First-principles data

| compound | space group | method | hole effective mass m$_h$* harmonically averaged over directions [mₑ] |
|---|---|---|---|
| calcium lead sulfide (Ca$_3$PbS$_4$) | P4/mmm | TASK | 0.210 |
| Al$_3$CuAs$_2$Se$_2$ | P-4m2 | TASK | 0.706 |